## PbBi6Te10 (R-3m, no. 166)
r²SCAN+rVV10 results
vibrational entropy (50 K): 190 J/(mol K)
vibrational entropy (100 K): 420 J/(mol K)
vibrational entropy (200 K): 694 J/(mol K)
vibrational entropy (298 K): 860 J/(mol K)
vibrational entropy (600 K): 1154 J/(mol K)
vibrational entropy (1000 K): 1370 J/(mol K)
expt.: standard entropy 922 J/(mol K) (298 K)

## ZrVSi2O7 (C2)
r²SCAN+U results
vibrational entropy (50 K): 7 J/(mol K)